First-principles data

| Compound | Space group | Functional | Energy gain of noncollinear order over the lowest collinear state [meV per magnetic atom] | Energy lowering due to spin noncollinearity with the structure frozen [meV per magnetic atom] | Energy gain of noncoplanar order over the lowest coplanar or collinear state [meV per magnetic atom] | Energy lowering from the trial's own spin structure to the most stable one found, whether collinear or non-collinear [meV per magnetic atom] | net magnetization per magnetic atom after relaxation of the spin directions [Bohr magnetons] | μ₀M (noncollinearity allowed) [T] |
|---|---|---|---|---|---|---|---|---|
| V13O16 | I-43m | DFT (r2SCAN) | 0.0 | 0.0 | 0.0 | 0.0 | 0.00 | 0.00 |
| Pb4Ru4O13 | F-43m | DFT (r2SCAN) | 0.0 | 0.0 | 0.0 | 0.0 | 0.00 | 0.00 |